First-principles data

r2SCAN gives an O atom (bonded to 1 In and 2 Zn; 3.23 Å from the defect) at interstitial H (charge +1; as a hydroxyl; nearest metals In at 2.4 Å, In at 2.6 Å, Zn at 2.8 Å, Zn at 2.8 Å and Ga at 2.8 Å) in amorphous InGaZnO4 (cooled at 270 K/ps) (remark: such values missed their lab check; a learned potential made the glass) a ¹⁷O quadrupolar coupling constant C_Q of 5.46 MHz and an asymmetry parameter η of the electric field gradient tensor of 0.44.
HSE06 gives O-vacancy defect near the interface between GeO2 and Ge(001) (2.5 Å into the amorphous GeO2 from interface 2, at a site bonded to 2 Ge) (remark: one site in one model; shallow levels aren't counted) a stable defect charge state q from VBM to CBM of Ge of 0.00 e.
HSE06-D3//r²SCAN+rVV10 predicts that SiMe3(NMe2) adsorbed on chlorinated monoclinic HfO2(-111), with 2.3 terminal Cl and 6.9 bridging Cl per nm² (coverage 0.76 per nm², intact) (remark: not checked against measurements) has an adsorbate binding energy E_b (more negative = stronger binding) of -0.63 eV.
rev-vdW-DF2//r²SCAN+rVV10 gives MoCl5 adsorbed on a full inhibitor layer of C6H6 (bound by C6H6 → C6H5* + ½ H2; 2.6 per nm²) on bare Mo(110) surface (1.54 nm² cell) (remark: not checked against measurements; the adsorbed precursor is ionized, so this holds only at about one per cell) a molecular adsorption energy (negative if bound) of -1.45 eV.
transition-state theory on rev-vdW-DF2//r²SCAN+rVV10 predicts that the reaction O-H* + PH2(tBu) → O-PH(tBu)* + H2 (PH2(tBu) = (tert-butyl)phosphine) on amorphous SiO2 film surface with an areal OH density of 4.1/nm² (1.45 nm² cell, gas at 10 Pa) (remark: this method missed its lab check on sticking probabilities; one patch of a glass that a learned potential made; the slab has a lower form; with estimated vibrations) has a log10 of net reaction events per site per second at 150 °C, disregarding competing reactions of -23.7, a log10 of net reaction events per site per second at 250 °C, disregarding competing reactions of -19.4, a log10 of net reaction events per site per second at 350 °C, disregarding competing reactions of -16.5 and a log10 of net reaction events per site per second at 450 °C, disregarding competing reactions of -14.4.
PBEsol predicts that orthorhombic V3CAs (space group Cmcm, #63) (r2SCAN structure, axes a < c < b) has a Sharvin conductance per unit area through the (001) plane of 0.629 ×10¹⁵ S/m², a Sharvin conductance per unit area through the (100) plane of 0.650 ×10¹⁵ S/m², a Sharvin conductance per unit area through the (010) plane of 0.475 ×10¹⁵ S/m², a Sharvin conductance per unit area through the (110) plane of 0.637 ×10¹⁵ S/m², a Sharvin conductance per unit area through the (101) plane of 0.677 ×10¹⁵ S/m² and a Sharvin conductance per unit area through the (011) plane of 0.615 ×10¹⁵ S/m².
HSE06 ΔSCF on r²SCAN+rVV10 geometries gives a surface Si atom (bonded to O and 2 Si, and to C of the adsorbate; 1.4 Å below the adsorbate-free surface's top heavy atom) beside reacted 3-hexyne (inserted into a surface Si-Si bond) on (2×1)-reconstructed Si(100) surface with one Si–OH and one Si–H per dimer, all Si–OH on the same side of the row (coverage 0.85 per nm²) (remark: other products may be lower) a Si 2p3/2 core ionization energy (relative to the vacuum level of the surface with no adsorbate, calibrated using one experimental peak) of 104.80 eV and a Si 2p3/2 core-level shift with respect to the substrate line of 1.11 eV.
r²SCAN on r²SCAN+rVV10 geometries predicts that a Cl atom (bonded to 3 Ru of the surface; one of 3 alike) of reacted Si2Cl6 (split into ClSi (on Ru), 3 × Cl (on Ru) and Cl2Si (on Ru)) on pristine Ru(0001) (coverage 0.99 per nm²) (remark: other products may be lower) has an initial-state Bader charge of Cl (no core hole) of -0.45 e, a QTAIM charge of Cl in the presence of the core hole, including the hole's charge of -0.02 e, a number of electrons gained by the adsorbate on core-hole formation from Bader analysis, which overestimates the charge transfer of 0.71 and a spread of initial-state Cl 2p3/2 binding-energy shifts over like sites (maximum minus minimum) of 0.36 eV.
LAK + Landauer transport predicts that a C11b MoSi2 bicrystal with Al-for-Mo substitution at its (112)[1-10] symmetric tilt boundary (4.89 solute atoms per nm²) (remark: the same calculation in r2SCAN missed its lab check on pure metals' clean boundaries; may not be converged; sensitive to the cell, as the crystal has few channels) has a ΔRA relative to the clean boundary of -3.8 fΩ m², an area-normalized resistance of 12.5 fΩ m², an average probability of electron reflection of 59.4 % and a Landauer–Büttiker conductance per unit area of 0.04733 ×10¹⁵ S/m².
r²SCAN ΔSCF on r²SCAN+rVV10 geometries predicts that a Zn atom (bonded to 2 C, and to O and Al of the surface) of intact adsorbed ZnEt2 on clean (0001)-oriented α-Al2O3 surface (coverage 0.73 per nm²) (remark: not checked against measurements; at best metastable, as a reacted form is lower) has a core-level Zn 2p3/2 binding-energy shift (relative to Zn bonded to 2 C in gaseous ZnEt2) of -0.69 eV, an initial-state part of the Zn 2p3/2 shift (relative to Zn bonded to 2 C in gaseous ZnEt2) of 0.12 eV and a final-state (screening) part of the Zn 2p3/2 shift (relative to Zn bonded to 2 C in gaseous ZnEt2) of -0.81 eV.
transition-state theory on rev-vdW-DF2//r²SCAN+rVV10 predicts that the reaction Ru(EtCp)2 → C14H17Ru* + H* (by C-H scission; Ru(EtCp)2 = bis(ethylcyclopentadienyl)ruthenium) at a full inhibitor layer of bis(dimethylamino)dimethylsilane (bound by SiMe2(NMe2)2 → SiC4H12N* + C2H6N*; 1.3 per nm²) on bare W(110) surface (1.48 nm² cell, gas at 10 Pa) (remark: not checked against measurements; an unconfirmed saddle; the inhibitors move aside, over an unknown barrier; with estimated vibrations) has an Arrhenius activation energy referenced to the adsorbed state at 250 °C of 1.16 eV, a log10 of the rate constant from the adsorbed state in s⁻¹ at 250 °C of 1.5, a log10 of the reverse rate constant in s⁻¹ at 250 °C of 4.4 and a log10 of the reactive sticking probability at 250 °C of -11.8.
HSE06 + Boltzmann transport with a constant relaxation time gives Zr3Cu4Si6 (space group I4/mmm) (r2SCAN structure) (remark: the same calculation in r2SCAN missed its lab check on Hall coefficients for a constant mean free path; so anisotropic that a polycrystal's value can lie far from the mean) a low-field ordinary Hall constant at 295 K for a field applied along the a direction (positive if hole-like) of 9.16 ×10⁻¹⁰ m³/C, a low-field ordinary Hall coeff. (295 K, B ∥ c, n-type negative) of 2.35 ×10⁻¹⁰ m³/C and a low-field ordinary Hall constant at 295 K, averaged over field directions (positive if hole-like) of 6.89 ×10⁻¹⁰ m³/C.